Calculated properties

triclinic C8H14F3PS [#2] was studied in r2SCAN+rVV10, where its formation energy equals -0.4 eV per atom.
monoclinic CdSbAt [#11] was studied in r2SCAN+rVV10, where its electron mass (along b) equals 0.097 m_e, its electron mass (at 13° from the normal to the ab plane) equals 0.18 m_e and its electron mass (at 13° from a) equals 0.43 m_e.
orthorhombic Ca2ZnSb [#38] was studied in r2SCAN+rVV10, where its electrons per atom (filled shells, Zn 3d) equals 10, its band centre from the Fermi level (filled shells, Zn 3d) equals -7.41 eV, its electrons per atom (filled shells, Sb 5s) equals 1.8, its band centre from the Fermi level (filled shells, Sb 5s) equals -9.72 eV, its electrons per atom (filled shells, Sb 5p) equals 4.9 and its band centre from the Fermi level (filled shells, Sb 5p) equals -2.70 eV.
cubic V2CrCo3Ga2 [#224] was studied in r2SCAN+SOC, where its orbital moments (spins along a, V) equals 0.002 μB, its orbital moments (spins along a, Cr) equals -0.005 μB and its orbital moments (spins along a, Co) equals 0.019 μB.
Within DFT-r2SCAN, TiVMoPt [F-43m] is found to have a states at Fermi level with spin-orbit coupling of 1.05 per eV per atom.
Ba3Fe2HfO8 [P-3m1] was studied in r2SCAN+U, where its distance to the next valence band of its spin equals 0.00 eV.
Within r2SCAN+rVV10, monoclinic MgBr2·6H2O [#12] is found to have a mean electron effective mass of 0.42 electron masses.
triclinic ordered Ba0.4Sr0.6Nb2O6 [#1] was studied in r2SCAN shifted to the HSE06 gap, where its onset of direct absorption at 1 per μm equals 4.43 eV, its calculated onset above band gap equals 0.81 eV, its onset of direct absorption at 10 per μm equals 4.71 eV, its direct absorption at 589 nm equals 0.00 per μm and its efficiency of an ideal solar cell 0.5 μm thick by direct absorption equals 0.0 %.
Within r2SCAN+rVV10, rhombohedral Ce2SiBr2 [#166] is found to have a hole mass (in the ab plane) of 18 m_e.
Within DFT-r2SCAN, tetragonal FeRh5Cu2 [#139] (remark: metallic, and in good metals electrons carry most of the heat) is found to have a bulk over shear modulus of 2.33, a longitudinal sound speed of 5.66 km/s, a transverse sound speed of 2.95 km/s, a mean sound speed of 3.31 km/s, a Debye temperature of 418 K and a minimum lattice thermal conductivity of 1.2 W/(m K).
monoclinic Bi3O4F [#13] was studied in DFT-r2SCAN, where its electrons per atom (filled shells, Bi 6s) equals 1.7, its band centre from the valence band top (filled shells, Bi 6s) equals -8.26 eV, its electrons per atom (filled shells, Bi 6p) equals 1.4, its band centre from the valence band top (filled shells, Bi 6p) equals -3.53 eV, its electrons per atom (filled shells, O 2p) equals 5.0 and its band centre from the valence band top (filled shells, O 2p) equals -2.53 eV.
Within DFT-r2SCAN, cubic Y12Fe6Al [#204] is found to have a calculated band gap of 0.0 eV.
Within r2SCAN+SOC, Li4Zn(PO4)2 [P21/c] is found to have a r2SCAN gap with the coupling of 5.53 eV.
orthorhombic LaPt2Zn [#59] was studied in DFT-r2SCAN, where its mean Bader charge (La) equals 1.67 e, its mean Bader charge (Pt) equals -1.05 e and its mean Bader charge (Zn) equals 0.43 e.
Within DFT-r2SCAN, trigonal Ti9C2O4 [#165] is found to have a formation energy of -1.8 eV per atom.
monoclinic C16H16Au2Cl4CuN10 [#12] was studied in r2SCAN+rVV10, where its net magnetic moment equals 0.0 μB per atom.
Within DFT-r2SCAN, orthorhombic Ni5RhPt6 [#71] is found to have an electrons per atom (filled shells, Ni 3d) of 8.7, a band centre from the Fermi level (filled shells, Ni 3d) of -2.09 eV, an electrons per atom (filled shells, Rh 4d) of 8.2, a band centre from the Fermi level (filled shells, Rh 4d) of -2.83 eV, an electrons per atom (filled shells, Pt 5d) of 9.0 and a band centre from the Fermi level (filled shells, Pt 5d) of -3.72 eV.
Within DFT-r2SCAN, ScPd5Ga [P4/mmm] is found to have a mean Bader charge (Sc) of 1.67 e, a mean Bader charge (Pd) of -0.46 e and a mean Bader charge (Ga) of 0.63 e.
rhombohedral KLaIn2Br6 [#146] was studied in r2SCAN+rVV10, where its electron mass (in the ab plane) equals 45 m_e.
Within r2SCAN+rVV10, La2YSnN [P4/mmm] is found to have a plasma frequency of 4.06 eV, a rms Fermi velocity of 4.85 ×10⁵ m/s, a resistivity times mean free path of 14.6 ×10⁻¹⁶ Ω m², a lowest plasma frequency of 4.00 eV, a highest plasma frequency of 4.19 eV and a resistivity times mean free path along best axis of 13.6 ×10⁻¹⁶ Ω m².
Eu2Cr2O7 [C2/m] was studied in r2SCAN+U, where its site moments (Eu) equals 6.23 μB and its site moments (Cr) equals 1.31 μB.
Within DFT-r2SCAN, rhombohedral Ga12Al6Sn [#166] is found to have a reflectance (450 nm) of 85 %, a reflectance (550 nm) of 85 %, a reflectance (633 nm) of 85 % and a reflectance (650 nm) of 85 %.
Within r2SCAN+rVV10, monoclinic CsBSe3 [#14] is found to have a nearest neighbours (B–Se) of 2.04 Å and a nearest neighbours (Cs–Se) of 3.57 Å.
Within DFT-r2SCAN, orthorhombic CoRuAlSi [#47] is found to have a net magnetic moment of 0.0 μB per atom.